According to r2SCAN, a tungsten–lanthanum defect pair (W(Hf)–La(Hf)) in monoclinic hafnium dioxide [P21/c, monoclinic] (charge state +1) (remark: such values missed their lab check, which had only other elements) has an initial-state Hf 4f binding-energy shift from the perfect crystal (one atom 3.4 Å from the defect's centre) of 0.41 eV, an initial-state Hf 4f binding-energy shift from the perfect crystal (one atom 4.5 Å from the defect's centre) of 0.27 eV and an initial-state Hf 4f binding-energy shift from the perfect crystal (one atom 4.7 Å from the defect's centre) of 0.05 eV.